[HSE06 hybrid DFT] O-decorated Si dangling bond with three Si back-bonds near the nitrided SiO₂/Si(001) interface, 1.4 Å deep in Si, measured from interface 1 (remark: one site in one model; a lower structure may be missing; the passivant also bonds to other atoms; the defect moves or rebonds away from this site; this method missed its lab check): thermodynamic charge-state transition energy (+1/0) from the top of the silicon valence band = 0.33 eV, thermodynamic charge-state transition energy (0/-1) from the top of the silicon valence band = 0.57 eV